[r2SCAN] F6 Sc1 W1 [P4/m, no. 83]: net magnetization = 0.0 μB/atom